Simulation summary

[r2SCAN] non-crystalline In–Ga–Zn oxide with [In]:[Ga]:[Zn] = 2:3:1, O atom (bonded to 2 Ga and 1 Zn; to 2 Ga without the defect; 3.18 Å from the defect) at an O vacancy (charge 0; the missing O was bonded to 2 In, 1 Ga and 1 Zn; nearest metals In at 1.9 Å, Ga at 2.2 Å, Zn at 2.4 Å, In at 2.8 Å and Ga at 3.5 Å) (remark: such values missed their lab check; a learned potential made the glass): ¹⁷O quadrupolar coupling constant C_Q = -5.25 MHz, EFG asymmetry parameter η = 0.57
[HSE06 on r2SCAN geometries] amorphous oxide of Ga and Zn in the atomic ratio 1:2, O atom (bonded to 1 Ga and 3 Zn; 3.06 Å from the defect) at an O vacancy with one H 2.4 Å away (charge -1; as H on metal; the missing O was bonded to 1 Ga and 3 Zn; the metals nearest to the vacant site are Zn at 1.6 Å, Ga at 1.8 Å, Zn at 2.0 Å, Zn at 2.5 Å and Zn at 3.5 Å) (remark: such values missed their lab check; a learned potential made the glass; metals trap two of the electrons, and in HSE06 such forms are almost never as stable as charge +1): ¹⁷O quadrupolar coupling constant C_Q = 3.40 MHz
[HSE06 on r2SCAN geometries] amorphous InGaZnO4, O atom (bonded to 1 In, 1 Ga and 1 Zn; 2.73 Å from the defect) at an O vacancy holding one H (charge -1; as H on metal; the missing O was bonded to 1 In, 2 Ga and 1 Zn; nearest metals Ga at 1.5 Å, Zn at 1.7 Å, In at 2.4 Å, Ga at 2.5 Å and Ga at 2.9 Å) (remark: such values missed their lab check; a learned potential made the glass; it may ionize in a larger cell; metals trap two of the electrons, and in HSE06 such forms are almost never as stable as charge +1): ¹⁷O quadrupolar coupling constant C_Q = 5.47 MHz
[LAK on r2SCAN geometries] non-crystalline In–Ga–Zn oxide with [In]:[Ga]:[Zn] = 1:3:6, O atom (bonded to 2 Ga and 1 Zn; 3.88 Å from the defect) at interstitial H (charge -1; as a hydroxyl; nearest metals Ga at 2.3 Å, Zn at 2.3 Å, Zn at 2.6 Å, Zn at 2.7 Å and Zn at 2.8 Å) (remark: such values missed their lab check; a learned potential made the glass; metals trap two of the electrons, and in HSE06 such forms are almost never as stable as charge +1): ¹⁷O quadrupolar coupling constant C_Q = 3.96 MHz
[HSE06 on r2SCAN geometries] amorphous oxide of In and Ga in the atomic ratio 1:1, O atom (bonded to 1 In and 2 Ga; 3.64 Å from the defect) at an O vacancy (charge +2; the missing O was bonded to 4 In; nearest metals In at 2.1 Å, In at 2.2 Å, In at 2.2 Å, In at 2.2 Å and Ga at 3.4 Å) (remark: such values missed their lab check; a learned potential made the glass): ¹⁷O quadrupolar coupling constant C_Q = 3.91 MHz
[r2SCAN] amorphous oxide of Ga and Zn in the atomic ratio 2:1, O atom (bonded to 2 Ga and 1 Zn; 2.20 Å from the defect) at an O vacancy with one H 4.1 Å away (charge -1; as H on metal; the missing O was bonded to 2 Ga and 1 Zn; the metals nearest to the vacant site are Zn at 1.3 Å, Ga at 1.4 Å, Ga at 2.5 Å, Ga at 3.3 Å and Ga at 3.7 Å) (remark: such values missed their lab check; a learned potential made the glass; metals trap two of the electrons; includes a lasting rearrangement of the glass): ¹⁷O quadrupolar coupling constant C_Q = 4.62 MHz, EFG asymmetry parameter η = 0.15
[HSE06 on r2SCAN geometries] non-crystalline In–Ga–Zn oxide with [In]:[Ga]:[Zn] = 2:1:2, O atom (of a hydroxyl; neighbours In at 2.10 Å (which has 5 O), In at 2.20 Å (6 O); H at 1.008 Å; 1.01 Å from the defect) at interstitial H (charge +1; as a hydroxyl; nearest metals Zn at 2.5 Å, In at 2.6 Å, In at 2.7 Å, Zn at 2.9 Å and In at 3.1 Å) (remark: such values missed their lab check; a learned potential made the glass): ¹⁷O quadrupolar coupling constant C_Q = 6.74 MHz, EFG asymmetry parameter η = 0.34
[LAK on r2SCAN geometries] amorphous In-Zn oxide (In:Zn = 5:1), O atom (bonded to 3 In and 1 Zn; 2.60 Å from the defect) at interstitial H (charge -1; as H on metal; nearest metals In at 1.7 Å, In at 1.8 Å, In at 2.7 Å, Zn at 3.4 Å and Zn at 3.6 Å) (remark: such values missed their lab check; a learned potential made the glass; usually not the lowest form at this charge; the sign means little, as η is near 1): ¹⁷O quadrupolar coupling constant C_Q = -1.61 MHz
[r2SCAN] amorphous In-Zn oxide (In:Zn = 2:1), O atom (bonded to 4 In at 2.10 to 2.61 Å), defect-free, quenched sample 8 (remark: such values missed their lab check; a learned potential made the glass): ¹⁷O quadrupolar coupling constant C_Q = -1.85 MHz, EFG asymmetry parameter η = 0.52
[LAK on r2SCAN geometries] non-crystalline In–Ga–Zn oxide with [In]:[Ga]:[Zn] = 3:1:1, O atom (of a hydroxyl; neighbours Zn at 1.97 Å (which has 4 O), In at 2.17 Å (6 O), In at 2.60 Å (6 O); H at 0.975 Å; 0.98 Å from the defect) at interstitial H (charge -1; as a hydroxyl; nearest metals Zn at 2.4 Å, In at 2.6 Å, Ga at 2.6 Å, In at 2.7 Å and In at 2.9 Å) (remark: such values missed their lab check; a learned potential made the glass; metals trap two of the electrons, and in HSE06 such forms are almost never as stable as charge +1; includes a lasting rearrangement of the glass): ¹⁷O quadrupolar coupling constant C_Q = -5.45 MHz, EFG asymmetry parameter η = 0.19
[r2SCAN] amorphous oxide of In and Ga in the atomic ratio 3:1, O atom (bonded to 4 In; to 3 In without the defect; 2.50 Å from the defect) at an O vacancy holding one H (charge -1; as H on metal; the missing O was bonded to 4 In; nearest metals In at 2.0 Å, In at 2.3 Å, In at 2.3 Å, In at 2.3 Å and In at 3.6 Å) (remark: such values missed their lab check; a learned potential made the glass; it may ionize in a larger cell; metals trap two of the electrons, and in HSE06 such forms are almost never as stable as charge +1): ¹⁷O quadrupolar coupling constant C_Q = -1.94 MHz, EFG asymmetry parameter η = 0.76
[HSE06 on r2SCAN geometries] non-crystalline In–Ga–Zn oxide with [In]:[Ga]:[Zn] = 3:2:1, O atom (bonded to 1 In and 2 Ga; 2.76 Å from the defect) at interstitial H (charge +1; as a hydroxyl; nearest metals Ga at 2.5 Å, In at 2.6 Å, Ga at 2.6 Å, In at 2.7 Å and In at 2.8 Å) (remark: such values missed their lab check; a learned potential made the glass): ¹⁷O quadrupolar coupling constant C_Q = 4.11 MHz
[HSE06 on r2SCAN geometries] amorphous Ga-Zn oxide (Ga:Zn = 5:1), O atom (bonded to 3 Ga; 2.62 Å from the defect) at interstitial H (charge -1; as a hydroxyl; nearest metals Zn at 2.5 Å, Ga at 2.5 Å, Zn at 2.6 Å, Ga at 2.8 Å and Ga at 3.0 Å) (remark: such values missed their lab check; a learned potential made the glass; metals trap two of the electrons): ¹⁷O quadrupolar coupling constant C_Q = 5.32 MHz
[r2SCAN] non-crystalline In–Ga–Zn oxide with [In]:[Ga]:[Zn] = 1:4:1, O atom (neighbours Ga at 1.84 Å (which has 4 O), Ga at 1.89 Å (4 O), Ga at 2.15 Å (3 O); 3.27 Å from the defect) at an O vacancy holding one H (charge -1; as H on metal; the missing O was bonded to 1 In and 2 Ga; nearest metals In at 1.7 Å, Ga at 1.9 Å, Ga at 1.9 Å, Ga at 3.2 Å and Ga at 3.6 Å) (remark: such values missed their lab check; a learned potential made the glass; metals trap two of the electrons, and in HSE06 such forms are almost never as stable as charge +1): ¹⁷O quadrupolar coupling constant C_Q = 4.99 MHz, EFG asymmetry parameter η = 0.65
[HSE06 on r2SCAN geometries] non-crystalline In–Ga–Zn oxide with [In]:[Ga]:[Zn] = 4:1:1, O atom (bonded to 4 In; 2.89 Å from the defect) at an O vacancy holding two H (charge +2; as one H on metal and a hydroxyl; the missing O was bonded to 3 In and 1 Zn; nearest metals In at 2.1 Å, In at 2.3 Å, Zn at 2.3 Å, In at 2.6 Å and Ga at 3.3 Å) (remark: such values missed their lab check; a learned potential made the glass): ¹⁷O quadrupolar coupling constant C_Q = -1.72 MHz
[LAK on r2SCAN geometries] amorphous In-Ga-Zn oxide (In:Ga:Zn = 1:2:1), O atom (bonded to 2 In and 2 Ga; 2.92 Å from the defect) at an O vacancy holding one H (charge +1; as H on metal; the missing O was bonded to 1 In, 1 Ga and 1 Zn; nearest metals Zn at 2.0 Å, Ga at 2.0 Å, In at 2.9 Å, Ga at 3.1 Å and Ga at 3.2 Å) (remark: such values missed their lab check; a learned potential made the glass): ¹⁷O quadrupolar coupling constant C_Q = 2.61 MHz